Computed values

Crystal; Space group; System; Method; Remark; Result; expt.
face-centered cubic iridium; -; (001) facet, film thickness 11.6 Å; AM05; doubtful: it includes the strain energy of another functional's geometry; surface energy 3.2 J m⁻²; -
MgCd3SSe3; R3m; -; PBEsol; -; "m_h* (harmonic average over directions) 0.257 m_0; G_VRH 15.65 GPa; Hill-averaged Young's modulus 42.76 GPa; elastic stiffness constant C11 79.35 GPa; elastic stiffness constant C12 42.57 GPa"; -
Al2AsN; Cm; (010) facet, film thickness 5.4 Å; r²SCAN; -; "avg. NN distance r_NN 1.972 angstrom; height difference between the highest and lowest nuclei in the film 4.487 angstrom; minimum distance between any two atoms 1.773 angstrom"; -
yttrium orthovanadate (YVO4); I41/amd; (100) facet, film thickness 7.1 Å; PBEsol; -; "avg. NN distance r_NN 1.788 angstrom; height difference between the highest and lowest nuclei in the film 6.069 angstrom; minimum distance between any two atoms 1.656 angstrom"; -
Mg16ScAl12; I-43m; tin-for-magnesium substitution (Sn(Mg)) (16-fold site), 1/16 substitution; SCAN; doubtful: it includes the strain energy of another functional's geometry; substitution energy 0.1 eV; -
InGa2SbAs2; P3m1; cadmium-for-gallium substitution (Cd(Ga)) (next to 1 As and 3 Sb), with 25% cadmium; PBE; -; density of states within about 0.4 eV of the Fermi energy 0.158 states/eV per atom; -
monoclinic gallium oxide; -; (100) facet, film thickness 17.9 Å; PBE0@PBE; -; computed energy gap 4.7 eV; bulk Ga2O3 (β, C2/m): optical gap = 4.7 eV (single crystal, (100) face, UV transmission)
ruthenium (Ru); Fm-3m; substitutional gold impurity (Au(Ru)), 1/27 substitution; MACE-MPA-0 (machine-learned potential); -; substitution energy 1.0 eV; -
GeSSe; P3m1; two-dimensional (2D) nanosheet, 3-layer stack; PBE+D3(BJ); -; energy of cleavage 0.4 J m⁻²; -
Ti8CN3; C222; -; SCAN; -; density of states within about 0.4 eV of the Fermi energy 0.462 states/eV per atom; -
Cu2InGaO4; Pmma; neutral gallium-on-copper antisite defect (Ga(Cu)) (site 2 of 2), 32-site supercell; PBE; -; "avg. 1NN radial relaxation around the defect (+ outward, − inward) 0.052 angstrom; max. displacement of host atoms 0.095 angstrom"; -
indium bismuthide (InBi); P4/nmm; (100) facet, film thickness 12.4 Å; PBEsol; -; electron work function 4.0 eV; -
ordered Sn0.25Si0.25Ge0.5; I212121; -; PET-MAD-S 1.6 (machine-learned potential); -; atomic volume 25 Å^3/atom; -
Pb6Te2SSe3; Cm; -; r²SCAN; -; "m_h* (harmonic average over directions) 0.392 m_0; mixing energy relative to Pb2SSe and Pb2TeSe in the Cm structure 9.642 meV/atom"; -
HfSnGeSiO8; Pmmm; -; MACE-MPA-0 (machine-learned potential); -; bulk modulus B_0 198 GPa; -
Pb2Si; Imm2; (010) surface, 6.9 Å film; PBE; doubtful: the cells may differ in a second way, such as a distortion that only some of them made, so their differences needn't come from the stated change; electron work function 3.8 eV; -
portlandite CaH2O2; -; two-dimensional (2D) nanosheet, 4-layer stack; PBE+D3(BJ); -; "thickness t measured between outermost atomic centres 18.52 angstrom; average interlayer distance d 4.763 angstrom"; -
Li3FeCo2O6; C2/m; neutral O vacancy (next to 2 Co, 1 Fe and 3 Li), 36-atom cell, from the pure elements; PBEsol; -; formation energy 3.0 eV; -
RbKSn2O3; R-3m; neutral Rb vacancy, under +1% of biaxial strain in the (0001) plane (on the ordered crystal's own axes), 28-atom cell, from the pure elements; LAK; doubtful: it includes the strain energy of another functional's geometry; formation energy 2.8 eV; -
ilmenite-type lithium metaarsenate; R-3; neutral lithium vacancy (V(Li)), 40-site supercell; LDA; -; "avg. 1NN radial relaxation around the defect (+ outward, − inward) 0.034 angstrom; max. displacement of host atoms 0.104 angstrom"; -
ordered In0.25Ga0.75S; P3m1; -; r2SCAN+D3(BJ); -; "cell parameter a 3.642 angstrom; lattice parameter c 15.77 angstrom"; -
diamond cubic silicon; -; (110) facet, 11.5 Å film with H-terminated surfaces; HSE06; -; conduction band minimum below the vacuum level 3.5 eV; -
Ga10AlInP10As2; P1; neutral interstitial arsenic (As(i)), supercell size: 24 atoms, reference: pure elements; PBEsol; -; formation energy 2.5 eV; -
Ga2AlN3; P3m1; neutral nitrogen vacancy (V(N)) (site 4 of 6), 48-site supercell; PBEsol; doubtful; "net spin magnetic moment per cell 0.250 Bohr magnetons; largest atomic spin magnetic moment 0.015 Bohr magnetons"; -
1T-Sc2CCl2; P-3m1; two-dimensional (2D) nanosheet, 1L; rVV10; -; conduction band minimum below the vacuum level 5.2 eV; -
MnP-type nickel monosilicide; -; (001) facet, film thickness 8.4 Å; SevenNet-l3i5 (machine-learned potential); -; surface energy 1.6 J m⁻²; -
Nb2CN; R-3m; (10-10) facet, film thickness 5.4 Å; LDA; -; density of states within about 0.2 eV of the Fermi energy 0.476 states/eV per atom; -
InF3; R-3c; Sn substituting for In, 1 in 8; PBEsol+D3; doubtful: it includes the strain energy of another functional's geometry; substitution energy 1.2 eV; -
ordered Sn0.5Ge0.25Si0.25; R3m; (11-20) facet, 4.3 Å film with H-terminated surfaces; PBE+D3; -; surface energy γ relative to the bulk crystal and gas-phase H2 0.410 J m⁻²; -
Tl2AlInSe4; I-42m; (100) facet, film thickness 12.0 Å; rev-vdW-DF2; doubtful: it includes the strain energy of another functional's geometry; surface energy 0.3 J m⁻²; -
ordered Ga0.5Al0.5P; Pmn21; (100) facet, film thickness 7.7 Å; LDA; -; conduction band minimum below the vacuum level 4.1 eV; -
β-Bi2Pd; -; two-dimensional (2D) nanosheet, 2-layer stack; PBE+D3(BJ); -; electron work function 3.8 eV; -